crystal  space group  method  remark  energy of formation [eV/atom]
ZrAlSe  P4/nmm, #129  HSE  doubtful: it includes the strain energy of another functional's geometry  -0.98
LiBSnO4  I-4, #82  LAK  doubtful: it includes the strain energy of another functional's geometry  -2.20
SrHfCuAs2  I-4m2  r²SCAN  -  -0.88
HfZrTaNbGe2  C2/c  mBEEF  -  -0.68
WRuCu2  I-4m2, #119  GGA-PBEsol  -  0.17
CdZn4Se2Te3  R3m, #160  r2SCAN+SOC  doubtful: it includes the strain energy of another functional's geometry  -0.64
K2NaTaO8  I-42m  GGA-PBEsol  -  -1.44
Al4HfTiO10  Amm2, #38  GGA-PBEsol  -  -3.13
LaCuAs  P-6m2, #187  SevenNet-0 (machine-learned potential)  -  -1.00
AuPdIn  C2/m, #12  GGA-PBEsol  -  -0.36
ordered Zr0.2Ti0.8C  I4/m, #87  r²SCAN  -  -0.99
Nb2WB6  R-3m, #166  RPA@r2SCAN  -  -0.51
Hf2Ta2C3  I4/mmm, #139  DFT-LDA  doubtful: it includes the strain energy of another functional's geometry  -0.75
ScAlTe3  P21/m, #11  r²SCAN  -  -0.93
IrRhAl2  Fm-3m, #225  MS1  -  -1.12
CdSbO2I  P21/m, #11  GGA-PBEsol  -  -1.13
BaIr2Si2  I4/mmm, #139  TM  -  -0.81
Be4CdZn3Te8  P3m1  rSCAN  doubtful: it includes the strain energy of another functional's geometry  -0.47
GaNbO4  Cmcm  MACE-MPA-0 (machine-learned potential)  -  -2.31
Ru2Ni3Ag  P4/mmm, #123  r2SCAN-L  -  0.19
SnHf2SiO8  Immm, #71  r²SCAN  -  -3.05
ScGa4N5  I4/m  GGA-PBEsol  -  -0.52
Ge6SSe3Te2  Pmm2  SevenNet-0 (machine-learned potential)  -  -0.18
BaCa3ZnAg  Imm2, #44  PET-OMAD-S (machine-learned potential)  -  -0.14